Calculated properties

formula	space group	case	functional	remark	result
interstitial hydrogen in amorphous indium silicon zinc oxide (In:Si:Zn = 3:1:2)	-	145-atom model no. 3	HISS	a learned potential made the glass; not checked against measurements	charge transition level ε(+1/-1) below the CBM using the lowest-energy site of each charge state (-1 state restricted to the hydride) -0.17 eV; CTL (+1/-1) depth from the CBM, most stable site at each charge 0.03 eV
the reaction CoCp2* → Co(cyclo[CCHCHCHCH])(Cp)* + H* on Co/Si-terminated CoSi(100) precovered with 3.8 I per nm²	-	1.56 nm² cell	optB88-vdW//rev-vdW-DF2	the same calculation in rev-vdW-DF2 missed its lab check on clean surfaces' barriers; the search may have missed a lower arrangement of the layer	E$_{TS}$ − E$_{IS}$, with the adsorbed reactant as initial state 0.37 eV; E$_{TS}$(covered) − E$_{TS}$(clean), both relative to the gas phase -0.80 eV
TiB$_2$	P6/mmm	mode I cleavage on (10$\bar{1}$1), AlB$_2$ type structure, separation across a 1.36 Å gap, B/B terminations	RPBE on rescaled r²SCAN geometries	not checked against measurements	Griffith work of fracture after relaxation in a 1×1 in-plane cell (both fracture surfaces together) 5.79 J/m^2; unrelaxed cleavage energy (total for both faces) 6.27 J/m^2; σ$_{max}$ of the rigid traction–separation curve (estimated at the r²SCAN peak position) 52.3 GPa
interstitial O in amorphous In-Zn oxide (In:Zn = 1:3)	-	at a site where it rests at charge 0 as a peroxide ion, with O bonded to Zn at 1.98 Å, Zn at 2.00 Å, and O bonded to Zn at 1.99 Å, In at 2.14 Å	DD-PBE0	a learned potential made the glass; not checked against measurements, and a related check on crystals missed; one site in one model; includes a lasting rearrangement of the glass	transition level (0/-2) below E$_c$ 0.86 eV; transition level (0/-2) above E$_v$ 1.99 eV